{"compound": "Pt6Ni5Al", "space_group": "No. 12", "system": "(1 0 0) surface plane, 19.4 Å film", "method": "EAM (force field)", "surface energy σ [J/m2]": 2.40}
{"compound": "AgF2 (argentic fluoride)", "space_group": "No. 140", "system": "(1 0 1) surface plane, 3.7 Å film", "method": "r2SCAN", "surface energy σ [J/m2]": 0.34}
{"compound": "AgPb2ClBr4", "space_group": "No. 12", "system": "(1 0 0) surface plane, 17.8 Å film", "method": "MS1", "remark": "doubtful: it includes the strain energy of another functional's geometry", "surface energy σ [J/m2]": 0.14}
{"compound": "Co4GaSe8", "space_group": "No. 216", "system": "(0 0 1) surface plane, 5.0 Å film", "method": "HSE06", "remark": "doubtful: it includes the strain energy of another functional's geometry", "surface energy σ [J/m2]": 0.65}
{"compound": "Sr2AuN", "space_group": "R3m", "system": "(11-20) surface, 7.6 Å film", "method": "r2SCAN", "surface energy σ [J/m2]": 0.69}
{"compound": "Ca5MgS6", "space_group": "No. 12", "system": "(0 1 0) surface plane, 17.7 Å film", "method": "LDA", "remark": "doubtful: it includes the strain energy of another functional's geometry", "surface energy σ [J/m2]": 1.06}
{"compound": "HfZr2Ru3", "space_group": "No. 164", "system": "(10-10) surface plane, 11.8 Å film", "method": "WC", "remark": "doubtful: it includes the strain energy of another functional's geometry", "surface energy σ [J/m2]": 2.70}
{"compound": "Ru3Ir2Ni", "space_group": "No. 156", "system": "(11-20) surface plane, 5.4 Å film", "method": "r2SCAN", "surface energy σ [J/m2]": 3.30}
{"compound": "LaNi2BiAs", "space_group": "No. 129", "system": "(1 0 0) surface plane, 4.4 Å film", "method": "SevenNet-l3i5 (machine-learned potential)", "remark": "doubtful: the cells may differ in a second way, such as a distortion that only some of them made, so their differences needn't come from the stated change", "surface energy σ [J/m2]": 0.63}
{"compound": "Sc3Pd2", "space_group": "No. 127", "system": "(1 0 0) surface plane, 3.6 Å film", "method": "r2SCAN", "surface energy σ [J/m2]": 1.54}
{"compound": "NpAs (neptunium monoarsenide)", "space_group": "No. 225", "system": "(0 0 1) surface plane, 8.6 Å film", "method": "PBEsol+SOC", "surface energy σ [J/m2]": 1.08}
{"compound": "MgCd4S3Te2", "space_group": "I-4m2", "system": "(100) surface, 4.3 Å film", "method": "PET-OMat-S+D3(BJ) (machine-learned potential)", "surface energy σ [J/m2]": 0.41}
{"compound": "HfTiBi", "space_group": "No. 62", "system": "(0 0 1) surface plane, 9.1 Å film", "method": "HSE06", "remark": "doubtful: it includes the strain energy of another functional's geometry", "surface energy σ [J/m2]": 1.34}
{"compound": "TaIr3", "space_group": "No. 166", "system": "(0001) surface plane, 11.1 Å film", "method": "r2SCAN", "surface energy σ [J/m2]": 2.83}
{"compound": "AgCuSb", "space_group": "I4/mmm", "system": "(100) surface, 6.3 Å film", "method": "PBEsol", "surface energy σ [J/m2]": 0.84}
{"compound": "Au3Ga2Al", "space_group": "No. 59", "system": "(0 0 1) surface plane, 5.2 Å film", "method": "PBEsol", "surface energy σ [J/m2]": 0.76}